Simulation summary

Compound & Space group & Case & Theory & Remark & Axial hyperfine parameter b of ⁹¹Zr (defined by A∥ = a + 2b) [MHz] \\
\hline
monoclinic ZrO$_{2}$ & - & chromium substituting for zirconium, charge -1, spin 3/2, about C1 symmetry, nucleus: Zr with 7 O at 2.05 to 2.27 Å, 3.12 Å from the atom with the most spin & r²SCAN on HSE06 geometries & hardly checked against measurements for such a metal; the isotropic part lacks core polarization; in a test radical the isotropic part was over 25% off the all-electron value & -0.37 \\
HfZrO4 & Pc & Sc on Hf's site next to Ta on Hf's site, polar orthorhombic phase, Hf and Zr in alternate (001) planes, charge -1, spin 1/2, about C1 symmetry, nucleus: Zr with 7 O at 2.04 to 2.26 Å, 3.44 Å from the atom with the most spin & PBEsol on HSE06 geometries & hardly checked against measurements for such a metal; the isotropic part lacks core polarization & -0.75 \\